First-principles data

Formula, Symmetry, Method, Result
monoclinic Cl2 Cs2 I4 Pa1, C2/m, r2SCAN+rVV10 shifted to the HSE06 gap, refractive index n (λ → ∞) 1.81; high-frequency dielectric constant 3.28; refractive index at a wavelength of 589 nm 1.85; birefringence in the long-wavelength limit 0.071; 589 nm birefringence 0.082; Abbe number (νd) 34
monoclinic Ni1 O5 Ti2, C2/c, r2SCAN+U, average spin moment ms per Ni site including the moments it induces 2 Bohr magnetons